First-principles data

Compound	Space group	System	Functional	Remark	Result
the aqueous oxidation of the Ge-Ge bond of GeH(GeH3)F-GeH3 (a cluster model of germanium) by HO2⁻	-	3 further explicit waters, etchant at 1 mol/L, multistep oxidation	r²SCAN-D4/SMD//B3LYP-D4	this method missed its lab check; no saddle was found, so a constrained structure stands in for it; in ωB97M-V/SMD it lies below a neighboring minimum, so is no barrier from that side	Gibbs free energy change at 25 °C from the separated reactants to transition state 1 (Ge-O bond-forming step) 17.2 kJ mol⁻¹
bare Mo(110)	-	N atom (in C2H6N; bonded to 2 C, and to 2 Mo of the surface) of reacted Ta(NMe2)5 (split into C8H24N4Ta (on Mo) and C2H6N (on Mo)), coverage 0.89 per nm²	RPBE ΔSCF on r²SCAN+rVV10 geometries	its lab check passed, but had no case like this; other products may be lower	N 1s core-level binding energy relative to EF (calibrated against one experimental peak) 398.53 eV
low-cristobalite SiO2(101) (single-silanol coverage: 4.9 nm⁻²)	-	band of the Si-O stretch of OH bonded to Si (mixed with the motion of the slab's own bonds; one mode per cell) at the reacting site after the step O-H* + InMe3 → O-InMe2* + CH4, 1.6 nm² cell	DFT-PBEsol	not checked against measurements; the product may have lower forms; rough, from few k-points	per-cell infrared absorption intensity summed over x and y in the surface plane 270 km/mol
4H-SiC(0001), with one H on each top Si atom	-	etch step (*C)3SiH + H2O(g) → (*C)3Si(OH) + H2(g) (H2O replacing H), 0.98 nm² cell	HSE06-D3(BJ)//r²SCAN+rVV10 with a ωB97M-V cluster correction	not checked against measurements; on the hexagonally stacked one of this polytype's two terraces	energy of adsorption before reaction (negative = favourable) -0.11 eV; overall reaction energy (isolated reactants to isolated products) -0.90 eV; final-state energy relative to the separated reactants (products still adsorbed) -0.95 eV; energy required to desorb the volatile reaction product 0.06 eV
CH2* → CH* + H* on Ir(211)	-	-	optB88-vdW//rev-vdW-DF2	not checked against measurements	reaction energy relative to isolated adsorbed species, without coadsorbate interactions -0.30 eV
the gas-phase reaction Pt(CH2CHCH2)2 → Pt + CH2CHCH2CH2CHCH2	-	-	transition-state theory on CCSD(T)//PBE0-D3(BJ) with Lindemann falloff	the same calculation in ωB97M-V missed its lab check on main-group rates; the saddle lies below the separated products; spin-orbit coupling is treated only roughly; a ground state's spin is unsure; the products need a change of spin	upper-limit log10 k (k in s⁻¹) at 300 °C with 100 Pa of N2 as bath gas -15.5
SiN(ads) on Si-terminated TiSi2(111), C54 phase	-	-	RPBE//rev-vdW-DF2	the same calculation in rev-vdW-DF2 missed its lab check	E_form (ref. NH3(g), SiH4(g), H2(g)) 0.45 eV
the gas-phase dissociative ionization e⁻ + AlH3(NEtMe2) → AlH3 + NEtMe2⁺ + 2 e⁻	-	-	ωB97M-V//ωB97X-D3(BJ)	not checked against measurements	0 K thermochemical threshold energy 8.94 eV
wurtzite GaN with Zn on 8.33% of the cation sites and Hf on 8.33% of the cation sites	-	stress-free, one quasi-random Ga40Zn4Hf4N48 cell	DFT-HSE06	this method missed its lab check	calculated E_gap (counting any defect levels) 2.89 eV
cubic Cu (copper)	Fm-3m, No. 225	decohesion at a (111) layer of zinc atoms substituting for copper, 4.52 Zn per nm² or 1 per 4 primitive cells of the plane, neutral cell, cut between atomic planes 2.06 Å apart	DFT-r2SCAN	-	unrelaxed separation energy at an opening displacement of 0.25 Å 0.270 J/m²; unrelaxed separation energy at an opening displacement of 0.45 Å 0.668 J/m²; unrelaxed separation energy at an opening displacement of 0.65 Å 1.081 J/m²; unrelaxed separation energy at an opening displacement of 0.9 Å 1.541 J/m²; unrelaxed separation energy at an opening displacement of 1.4 Å 2.199 J/m²; unrelaxed separation energy at an opening displacement of 2.2 Å 2.717 J/m²
a shorted capacitor of polar (Pca21) Hf0.5Zr0.5O2 (001) between Mo(110) electrodes	-	8 cation planes thick, ordered alloy, bcc Mo strained to fit the film, abrupt single-domain model, polarization counted from cubic fluorite, with 1/2 O removed for each outermost cation at its top interface, polarized toward the top interface	r²SCAN+rVV10	not checked against measurements	zero-field surface-normal polarization of the local structure at mid-thickness (cubic fluorite taken as P = 0) 49.8 μC/cm2; dielectric displacement at the film centre 48.2 μC/cm2; out-of-plane strain at the film center relative to bulk with the same in-plane lattice parameters 0.1 %; mean bulk cation–anion polar displacement along the out-of-plane direction 0.29 angstrom
aqueous Si(OH)2F-OSiH3 + NH2O⁻ reaction (Si–O cleavage, SiO2 cluster model)	-	3 further explicit waters, etchant at 1 mol/L, associative path	ωB97M-V/SMD//B3LYP-D4	this method missed its lab check	gas-phase electronic component of the free-energy barrier at 25 °C 56.5 kJ mol⁻¹; continuum solvation correction ΔΔG_solv to the free-energy barrier at 25 °C 2.5 kJ mol⁻¹; ΔZPE‡ at 25 °C -2.7 kJ mol⁻¹; thermal correction to ΔH‡ at 25 °C (ZPE not included) -4.0 kJ mol⁻¹; ΔG‡ − ΔH‡ at 25 °C (entropic term, −TΔS‡) 10.5 kJ mol⁻¹
copper incorporated on the aluminum sublattice at the Σ5 (310) symmetric tilt grain boundary about [001] in CsCl-type RuAl	-	3.55 solute atoms per nm²	LAK + Landauer transport	the same calculation in r2SCAN missed its lab check on pure metals' clean boundaries; may not be converged	ΔγGB (specific resistance change from the clean GB) 0.33 fΩ m²; RA 2.90 fΩ m²; mean electron reflection probability 79.1 %; Landauer conductance per unit cross-sectional area 0.2722 ×10¹⁵ S/m²
diamond-cubic Ge	Fd-3m	interstitial Ge, in its lowest form at each charge	DFT-HSE06	-	relaxation volume (charge state +2, electron reservoir at the VBM) 24.6 Å³; Ω_rel for q = +2 with EF at the conduction-band minimum 40.8 Å³; formation energy shift per percent of tensile biaxial (001) strain, q = +2, at EF = EV -145 meV/%; formation energy strain slope, uniaxial tension ∥ [110], q = +2, EF − E_VBM = 0 -71 meV/%
a-InGaZnO_x (In:Ga:Zn = 2:1:2)	-	-	TASK	a learned potential made the glass; not checked against measurements	electron effective mass (mean) 0.275 m_e
hydroxyl-covered wurtzite-type ZnO(0001) bearing 5.6 bridge-bonded OH groups per square nanometer	-	C atom (in C6H6N; bonded to H and 2 C; one of 5 alike) of the adsorbed product of the step OH* + aniline → NHPh* + H2O, coverage 0.92 per nm²	PBEsol ΔSCF on r²SCAN+rVV10 geometries	the slab has an unscreened polarization field; the slab's own field lowers the top's lines by roughly 0.2 eV against the substrate's; the product may have lower forms	binding energy Eb of the carbon 1s level with respect to the vacuum level of the surface without adsorbates (calibrated to one measured line) 287.52 eV